DFT results

r2SCAN+rVV10 predicts that In2PaBr4Cl2 (No. 12) has a magnetization M of 0.11 μB per atom.
DFT (r2SCAN) gives Na2Cu(SO4)2·6H2O (No. 14) a magnetization M of 0.03 μB per atom.
DFT (r2SCAN) gives MoNi5Pt6 (Immm) a N(EF) with SOC of 0.73 per eV per atom.
r2SCAN+rVV10 gives Ce2Si2IBr (No. 156) a computed VBM–CBM gap of 0.00 eV.
DFT (r2SCAN) predicts that GdIrGe (Pnma) has a magnitude of the Ge quadrupole coupling constant of 19.9 MHz and a highest zero-field quadrupole resonance frequency of the Ge nuclei of 3.31 MHz.
DFT (r2SCAN) predicts that Y4ScAu5 (No. 123) has a compression modulus of 98 GPa.
r2SCAN+rVV10 predicts that SiSe (No. 74) has a CBM effective mass of 0.30 m_e.
r2SCAN shifted to the HSE06 gap gives NaNpWO4(SO4) (No. 5) a RI (long-wavelength limit) of 1.90, an ε∞ of 3.60, a 589 nm refractive index of 1.94, a double refraction at long wavelengths of 0.059, a Δn(589 nm) of 0.082 and a Vd of 21.
DFT (r2SCAN) gives Fe2Pd3Au3 (No. 47) a size of the spin moment per iron atom with spin-orbit interaction included of 3.50 μB.
DFT (r2SCAN) gives Zr2BiP (No. 160) a N(EF) with SOC of 0.08 per eV per atom.
r2SCAN+U gives Ca3Co2O7 (No. 9) a bulk/shear modulus ratio of 2.13, a longitudinal speed of sound of 7.11 km s⁻¹, a S-wave velocity VS of 3.82 km s⁻¹, an average elastic wave velocity vm of 4.27 km s⁻¹, a Debye temperature TD of 569 K and a glass limit of κ_lat of 1.6 W m⁻¹ K⁻¹.
r2SCAN+rVV10 predicts that PaICl (No. 12) has an electron effective mass m* (in-plane) of 3.1 m_e, an electron DOS effective mass of 9.4 m_e, an effective DOS Nc (T = 300 K) of 7.2e+20 per cm³, an energy offset of the next same-spin conduction band of 0.01 eV, a mh* of 2.0 m_e and an effective mass of holes within the layers of 1.4 m_e.
DFT (r2SCAN) predicts that LaSc2Ir9 (No. 166) has a shortest Ir–Ir bond length of 2.60 angstrom, a closest Sc–Ir contact distance of 2.99 angstrom and a closest La–Ir contact distance of 3.04 angstrom.
r2SCAN+rVV10 gives Fr2KSbI6 (No. 225) an occupied I 5p band center relative to the valence band maximum of -1.24 eV.
DFT (r2SCAN) gives LaCe3Pr2N6 (No. 12) a ⟨V_Bader⟩(La) of 19.9 Å³, a ⟨V_Bader⟩(Ce) of 17.8 Å³, a ⟨V_Bader⟩(Pr) of 18.9 Å³ and a ⟨V_Bader⟩(N) of 15.5 Å³.
DFT (r2SCAN) predicts that AgInGe2O6 (No. 15) has a CBM effective mass of 0.30 m_e.
r2SCAN+rVV10 gives Sr5GeBi2 (No. 62) a closest Sr–Ge contact distance of 3.10 angstrom and a closest Sr–Bi contact distance of 3.45 angstrom.
hybrid DFT (HSE06) gives PbV(PO4)2 (C2/m) a computed VBM–CBM gap of 2.98 eV.
DFT (r2SCAN) gives NbNiRhGa (I-4m2) a (ρλ)_max (worst transport axis) of 73.5 ×10⁻¹⁶ Ω m² and a spin polarization of the current of 2 %.
DFT (r2SCAN) predicts that Ti2ZnAl3 (Cmmm) has an absorption cross section per unit volume of a small sphere in water from 400 to 700 nm of 16 μm²/μm³ and an absorption cross section per unit volume of a small sphere in water from 700 to 1350 nm of 5.1 μm²/μm³.
r2SCAN shifted to the HSE06 gap gives BaAg2GeS4 (No. 121) a RI (long-wavelength limit) of 2.41, an ε∞ of 5.79, a 589 nm refractive index of 2.56, a double refraction at long wavelengths of 0.174, a Δn(589 nm) of 0.214 and a direct-transition absorption onset at α = 1 × 10⁴ cm⁻¹ of 2.90 eV.
DFT (r2SCAN) gives MgPd5Zn6 (No. 71) an absorption cross section per unit volume of a small sphere in water from 400 to 700 nm of 29 μm²/μm³ and an absorption cross section per unit volume of a small sphere in water from 700 to 1350 nm of 3.0 μm²/μm³.
r2SCAN+U predicts that Ba4CaCu2Cr4F28 (No. 5) has an E above hull of 24 meV/atom and a mass per unit volume of 4.46 g cm⁻³.
DFT (r2SCAN) predicts that Zr5CP3 (No. 193) has a closest Zr–C contact distance of 2.32 angstrom and a closest Zr–P contact distance of 2.71 angstrom.
r2SCAN+U predicts that Gd2V2O7 (C2) has a mh* at 11° from [10−1] of 2.7 m_e, a hole effective mass along b of 6.0 m_e and an effective hole mass along a direction tilted 21° from the normal to the a–b plane of 6.5 m_e.
r2SCAN + SOC gives rhombohedral silver fulminate (AgCNO) a spin-splitting energy ΔE (VB) of 0.00 meV, a coefficient α of the SOC-induced valence-band spin splitting of 0.00 eV Å, a spin-orbit-induced spin splitting in the conduction band of 0.00 meV and a linear spin-splitting coefficient of the conduction band of 0.00 eV Å.
DFT (r2SCAN) gives MnCu6Ga (No. 187) a volume per atom of 12.2 Å3/atom.
DFT (r2SCAN) gives Ta2CrMn (No. 225) a bare Drude plasma energy of 5.49 eV, an energy of the lowest-lying plasmon of 22.90 eV, a total solar absorptance of an opaque surface of 43 %, a daylight transmission at 10 nm thickness of 15 % and an average imaginary part of the interband relative permittivity (800–2500 nm) of 21.
DFT (r2SCAN) predicts that Sr2Pd3AgSb4 (P-4m2) has a closest Pd–Sb contact distance of 2.64 angstrom, a closest Ag–Sb contact distance of 2.77 angstrom and a closest Sr–Sb contact distance of 3.52 angstrom.
r2SCAN+rVV10 predicts that Ca3N (No. 193) has a 2p-projected electron count per N site in the occupied bands of 4.9 and a centre of gravity of the occupied N 2p states with respect to the Fermi energy of -2.58 eV.
DFT (r2SCAN) gives RuRhAlSi (No. 216) a Ru 4d projected DOS at the Fermi level (states/eV per Ru atom) of 0.53, a Rh 4d projected DOS at the Fermi level (states/eV per Rh atom) of 0.34, an Al 3p projected DOS at the Fermi level (states/eV per Al atom) of 0.063 and a Si 3p projected DOS at the Fermi level (states/eV per Si atom) of 0.082.
r2SCAN+rVV10 gives Ba8Ag3Au (No. 166) a shear modulus μ of 5.6 GPa, a modulus of elasticity of 14.6 GPa, a Poisson's ratio σ of 0.30, a mass per unit volume of 4.53 g cm⁻³, a bulk modulus of 11.9 GPa and a universal anisotropy index A^U of 0.23.